## LiCuSn2 [P-3m1]
MACE-MPA-0 (machine-learned potential) results
formation energy per atom: -0.13 eV per atom

## thortveitite-type In2Ge2O7 [C2/m]
PBEsol+D3(BJ) results
remark: doubtful: it includes the strain energy of another functional's geometry
formation energy per atom: -1.70 eV per atom

## gamma-CuI [F-43m]
GGA-PBEsol results
formation energy per atom: -0.27 eV per atom
lab value: formation enthalpy -68.2 kJ/mol (298 K)

## tungstenite (WS2) [P63/mmc]
PET-OMAD-S (machine-learned potential) results
remark: doubtful: it includes the strain energy of another functional's geometry
formation energy per atom: -0.91 eV per atom
lab value: formation enthalpy -259.4 kJ/mol (C7, 298.15 K)

## RuNiAl4 [R-3m]
DFT-LDA results
remark: doubtful: it includes the strain energy of another functional's geometry
formation energy per atom: -0.38 eV per atom

## CuPt-ordered InGaSb2
SevenNet-l3i5 (machine-learned potential) results
formation energy per atom: -0.11 eV per atom

## Hf3ZrS8 [P2/m], sheet, 1 layer
rev-vdW-DF2 results
formation energy per atom: -1.71 eV per atom

## Na2K2HCl3 [I4/mmm]
GGA-PBEsol results
formation energy per atom: -1.44 eV per atom